Simulation summary

PET-OMat-S (machine-learned potential) gives Al1 Co1 Cu1 (#156) a bulk modulus B_0 of 128 GPa. DFT (LDA) gives Cr1 Ga1 Ni2 (#123) a bulk modulus B_0 of 201 GPa. DFT-r2SCAN gives Bi1 Cu2 La1 O4 (#164) a bulk modulus B_0 of 110 GPa. DFT-PBEsol predicts that CaCoAuSi2 (I-4m2) has a bulk modulus B_0 of 114 GPa. DFT-r2SCAN gives Ir1 Pt5 Ta1 W1 (#38) (cell parameters taken from TaWIrCo5) a bulk modulus B_0 of 854 GPa. rVV10 gives C4H6O4 (P21/c) a bulk modulus B_0 of 14 GPa. DFT-HSE06 gives Hf1 In2 Rh4 Si1 (#123) a bulk modulus B_0 of 199 GPa. PET-OMat-S (machine-learned potential) gives In4 Ni1 (#88) a bulk modulus B_0 of 49 GPa. MACE-MPA-0 (machine-learned potential) predicts that As1 Co1 Ni1 (#216) has a bulk modulus B_0 of 181 GPa. DFT-PBEsol predicts that Hf5 Mo1 Ni4 (#123) has a bulk modulus B_0 of 164 GPa. SevenNet-0 (machine-learned potential) gives Ir1 Mo12 Rh3 (#202) a bulk modulus B_0 of 275 GPa. SevenNet-l3i5 (machine-learned potential) predicts that Ga1 Mn4 Tl1 (#65) (remark: doubtful: it relaxed to a cell whose proportions differ from the given one's by over 8%) has a bulk modulus B_0 of 110 GPa. DFT-HSE06 gives GaB2NAs2 (P3m1) a bulk modulus B_0 of 150 GPa. DFT (LDA) gives GaBr2 (P-3m1) a bulk modulus B_0 of 28 GPa. HISS predicts that Nb3Pd (Pm-3n) has a bulk modulus B_0 of 211 GPa. PET-OMat-S (machine-learned potential) predicts that Cu1 Ni2 Zr2 (#15) has a bulk modulus B_0 of 140 GPa. DFT (LDA) gives Li2YScTe4 (P2/m) a bulk modulus B_0 of 43 GPa. SevenNet-0 (machine-learned potential) gives Ce1 F1 N1 (#166) (cell parameters taken from ThNF) a bulk modulus B_0 of 41 GPa. DFT-PBEsol predicts that Al8Ge (I4/mmm) has a bulk modulus B_0 of 80 GPa. rVV10 gives C12H4I4Se2S4 (#2) a bulk modulus B_0 of 18 GPa. PET-OMat-S (machine-learned potential) gives As3 La2 Pd4 Sb1 (#115) a bulk modulus B_0 of 101 GPa. SevenNet-l3i5+D3(BJ) (machine-learned potential) predicts that Cl1 Ge2 H4 I1 K2 (#6) (remark: doubtful: it relaxed to a cell whose proportions differ from the given one's by over 8%) has a bulk modulus B_0 of 14 GPa. MACE-MPA-0 (machine-learned potential) predicts that Sc2In3YSb6 (P3m1) has a bulk modulus B_0 of 51 GPa. DFT-HSE06 predicts that γ-MoC (P-6m2) has a bulk modulus B_0 of 392 GPa. PET-OMAD-S (machine-learned potential) gives Al2 Ga3 Ti3 (#47) a bulk modulus B_0 of 104 GPa. DFT-r2SCAN gives Sb4 Te3 (#166) a bulk modulus B_0 of 27 GPa. MACE-MPA-0+D3(BJ) (machine-learned potential) predicts that Cu1 Hf1 Sc1 Se4 (#74) has a bulk modulus B_0 of 70 GPa. SevenNet-l3i5 (machine-learned potential) gives Sr2Cu2ZrSe5 (C2/m) a bulk modulus B_0 of 47 GPa. DFT-PBEsol gives MgCdSe2 (P-4m2) a bulk modulus B_0 of 50 GPa. rVV10 predicts that Re1 Se7 Te1 W3 (#156) has a bulk modulus B_0 of 48 GPa. PET-OMat-S (machine-learned potential) predicts that Nb4 Pt3 Rh1 (#47) has a bulk modulus B_0 of 218 GPa. GAM predicts that C1 Cl6 Se1 Sr6 (#123) has a bulk modulus B_0 of 32 GPa.